First-principles data

Task: estimate the PET-OMat-S (machine-learned potential) result for LiAgSe (space group P2₁).
Answer: lowest ω_opt(Γ) (< 0 if imaginary) 20.28 cm⁻¹

Q: What does SevenNet-0 (machine-learned potential) give for Sb₂SSeTe (space group P2₁/m)?
A: The lowest ω_opt(Γ) (< 0 if imaginary) is 22.29 cm⁻¹.

Q: What does PET-MAD-S 1.6 (machine-learned potential) give for Ta2NbCN2 (space group Amm2)?
A: The lowest ω_opt(Γ) (< 0 if imaginary) is 173.9 cm⁻¹.

Q: What does EAM (force field) give for Fe₂Ni₃ (space group R-3m)?
A: The lowest ω_opt(Γ) (< 0 if imaginary) is 112.7 cm⁻¹.

Task: estimate the PET-OMat-S (machine-learned potential) result for Fe₂CoNi₃ (space group C2).
Answer: lowest ω_opt(Γ) (< 0 if imaginary) 134.1 cm⁻¹

Task: estimate the PET-OMat-S (machine-learned potential) result for RuFe₂ (space group Fmmm).
Answer: lowest ω_opt(Γ) (< 0 if imaginary) 74.92 cm⁻¹

Task: estimate the PET-OMAD-S (machine-learned potential) result for ordered TiGa₀.₅Al₀.₅ (space group Pmmm).
Answer: lowest ω_opt(Γ) (< 0 if imaginary) 144.3 cm⁻¹

Q: What does PET-MAD-S 1.6 (machine-learned potential) give for YTaGa6 (space group I4mm) (remark: doubtful: it relaxed to a cell whose proportions differ from the given one's by over 8%)?
A: The lowest ω_opt(Γ) (< 0 if imaginary) is 70.61 cm⁻¹.

Task: estimate the PET-OMat-S+D3(BJ) (machine-learned potential) result for Li₂ScBiS₄ (space group C2/m).
Answer: lowest ω_opt(Γ) (< 0 if imaginary) 81.15 cm⁻¹

Q: What does PET-OMat-S (machine-learned potential) give for AuAlC₂N₄ (space group C2/m)?
A: The lowest ω_opt(Γ) (< 0 if imaginary) is 117.3 cm⁻¹.

Task: estimate the MACE-MPA-0 (machine-learned potential) result for TiVSi₄ (space group Amm2).
Answer: lowest ω_opt(Γ) (< 0 if imaginary) 150.0 cm⁻¹

Q: What does MACE-MPA-0 (machine-learned potential) give for MnVP₂ (space group Pmn2₁)?
A: The lowest ω_opt(Γ) (< 0 if imaginary) is 115.1 cm⁻¹.

Q: What does PET-MAD-S 1.6 (machine-learned potential) give for WMoGeSi3 (space group Amm2)?
A: The lowest ω_opt(Γ) (< 0 if imaginary) is 164.9 cm⁻¹.

Task: estimate the SevenNet-l3i5 (machine-learned potential) result for TiNbN2 (space group P3m1).
Answer: lowest ω_opt(Γ) (< 0 if imaginary) 120.4 cm⁻¹

Task: estimate the PET-OMAD-S (machine-learned potential) result for ZrTi2N3 (space group Immm).
Answer: lowest ω_opt(Γ) (< 0 if imaginary) 191.8 cm⁻¹

Q: What does PET-MAD-S 1.6 (machine-learned potential) give for CaZrGa₂Pb₂ (space group Amm2)?
A: The lowest ω_opt(Γ) (< 0 if imaginary) is 37.15 cm⁻¹.

Task: estimate the PET-MAD-S 1.6 (machine-learned potential) result for ZrTaN2 (space group C2/m).
Answer: lowest ω_opt(Γ) (< 0 if imaginary) 125.1 cm⁻¹

Q: What does SevenNet-0 (machine-learned potential) give for ZrTiInN (space group P-6m2)?
A: The lowest ω_opt(Γ) (< 0 if imaginary) is 50.86 cm⁻¹.

Task: estimate the DFT (PBEsol) result for MgSb₂ (space group P2₁/m).
Answer: lowest ω_opt(Γ) (< 0 if imaginary) 47.77 cm⁻¹

Q: What does PET-OMat-S (machine-learned potential) give for ordered NiGe₀.₅Si₀.₅ (space group Pmn2₁)?
A: The lowest ω_opt(Γ) (< 0 if imaginary) is 122.1 cm⁻¹.

Q: What does SevenNet-0 (machine-learned potential) give for Fe₃Ni₄ (space group C2/m)?
A: The lowest ω_opt(Γ) (< 0 if imaginary) is 85.27 cm⁻¹.

Q: What does PET-MAD-S 1.6 (machine-learned potential) give for Pb₃SSeTe (space group P3m1)?
A: The lowest ω_opt(Γ) (< 0 if imaginary) is 35.07 cm⁻¹.

Q: What does SevenNet-l3i5+D3(BJ) (machine-learned potential) give for ordered In₀.₅Ga₀.₅Se (space group P6₃mc)?
A: The lowest ω_opt(Γ) (< 0 if imaginary) is 16.96 cm⁻¹.

Q: What does DFT (PBE) give for Ti₂CuAl (space group Pmmm)?
A: The lowest ω_opt(Γ) (< 0 if imaginary) is 153.1 cm⁻¹.

Q: What does PET-OMAD-S (machine-learned potential) give for IrCuAl₄ (space group R-3m)?
A: The lowest ω_opt(Γ) (< 0 if imaginary) is 96.16 cm⁻¹.

Q: What does DFT (PBE) give for GaAl₂AsSb₂ (space group P3m1)?
A: The lowest ω_opt(Γ) (< 0 if imaginary) is 45.08 cm⁻¹.

Task: estimate the PBE+D3(BJ) result for Bi₃SbSeTe₅ (space group Pm).
Answer: lowest ω_opt(Γ) (< 0 if imaginary) 36.56 cm⁻¹

Task: estimate the PET-MAD-S 1.6 (machine-learned potential) result for CaZrAl₂Pb₂ (space group I4mm).
Answer: lowest ω_opt(Γ) (< 0 if imaginary) 58.16 cm⁻¹

Task: estimate the PET-OMat-S (machine-learned potential) result for TiPtSi₂ (space group Pmc2₁).
Answer: lowest ω_opt(Γ) (< 0 if imaginary) 77.69 cm⁻¹

Q: What does PET-MAD-S 1.6 (machine-learned potential) give for HfZrCN (space group P3m1)?
A: The lowest ω_opt(Γ) (< 0 if imaginary) is 151.6 cm⁻¹.

Task: estimate the PET-OMat-S (machine-learned potential) result for Nb₂VSi₆ (space group C222).
Answer: lowest ω_opt(Γ) (< 0 if imaginary) 146.8 cm⁻¹

Task: estimate the DFT (PBEsol) result for AuCuSn₂ (space group P-3m1).
Answer: lowest ω_opt(Γ) (< 0 if imaginary) 84.29 cm⁻¹